PBEsol run on ScInGa2O6 (P-3m1) finished: mean electron mass = 0.30 electron masses
PBEsol run on AsGa₃In₃P₅ (Cm, #8) finished: mean electron mass = 0.06 electron masses